Computed values

Calculations on the initial uptake of HfCl4 after the inhibitor bis(dimethylamino)dimethylsilane (100 Pa; a full layer wherever it stays) on bare Cu(111) as against amorphous HfO2 with 6.7 × 10¹⁴ OH/cm² (at 10 Pa precursor) with transition-state theory on optB88-vdW//r2SCAN+rVV10 (no better than guessing on published processes) (remark: r2SCAN+rVV10 missed its lab check on sticking probabilities; first steps on ideal surfaces, not a film's selectivity; one patch of a glass that a learned potential made; the limits are for a further step that takes 1 s or no time; this approach missed its lab check on selectivity; uptake on HfO2 may be too high) yield a lower limit of log10 of the uptake rate on Cu(111) over that on HfO2 (150 °C) of -8.1, a lower limit of log10 of the uptake rate on Cu(111) over that on HfO2 (250 °C) of -9.6, a lower limit of log10 of the uptake rate on Cu(111) over that on HfO2 (350 °C) of -10.1, a upper limit of log10 of the uptake rate on Cu(111) over that on HfO2 (150 °C) of 0.0, a upper limit of log10 of the uptake rate on Cu(111) over that on HfO2 (250 °C) of 0.0 and a upper limit of log10 of the uptake rate on Cu(111) over that on HfO2 (350 °C) of 0.5.